Task: estimate the DD-PBE0 result for self-trapped holes (a peroxide at charge +2) in amorphous In-Ga oxide (In:Ga = 3:1) (remark: a learned potential made the glass; not checked against measurements, and a related check on crystals missed).
Answer: std. dev. of the (+2/0) CTL over VBM sites 0.12 eV and VBM-referenced (+2/0) transition level standard deviation over sites at the upper edge of the valence band 0.10 eV

Task: estimate the DFT-r2SCAN result for a peroxide defect (q = +2) formed by hole self-trapping in amorphous Ga-Zn oxide with Ga:Zn = 1:5 (remark: a learned potential made the glass; not checked against measurements, and a related check on crystals missed).
Answer: std. dev. of the (+2/0) CTL over VBM sites 0.13 eV and VBM-referenced (+2/0) transition level standard deviation over sites at the upper edge of the valence band 0.13 eV

Q: What does DD-PBE0 give for self-trapped holes (a peroxide at charge +2) in amorphous InGaZnO4 (cooled at 3 K/ps) (remark: a learned potential made the glass; not checked against measurements, and a related check on crystals missed)?
A: The std. dev. of the (+2/0) CTL over VBM sites is 0.16 eV and the VBM-referenced (+2/0) transition level standard deviation over sites at the upper edge of the valence band is 0.13 eV.

Q: What does HISS give for a peroxide-type STH defect (q = +2) in a-InGaZnO (In/Ga/Zn = 3/1/2) (remark: a learned potential made the glass; not checked against measurements, and a related check on crystals missed)?
A: The std. dev. of the (+2/0) CTL over VBM sites is 0.15 eV and the VBM-referenced (+2/0) transition level standard deviation over sites at the upper edge of the valence band is 0.13 eV.

Q: What does DD-PBE0 give for self-trapped holes (a peroxide at charge +2) in amorphous In-Ga-Zn oxide (In:Ga:Zn = 3:1:1) (remark: a learned potential made the glass; not checked against measurements, and a related check on crystals missed)?
A: The std. dev. of the (+2/0) CTL over VBM sites is 0.16 eV and the VBM-referenced (+2/0) transition level standard deviation over sites at the upper edge of the valence band is 0.12 eV.

Q: What does DFT-HSE06 give for a peroxide defect (q = +2) formed by hole self-trapping in amorphous In-Ga oxide with In:Ga = 2:1 (remark: a learned potential made the glass; not checked against measurements, and a related check on crystals missed)?
A: The std. dev. of the (+2/0) CTL over VBM sites is 0.12 eV and the VBM-referenced (+2/0) transition level standard deviation over sites at the upper edge of the valence band is 0.06 eV.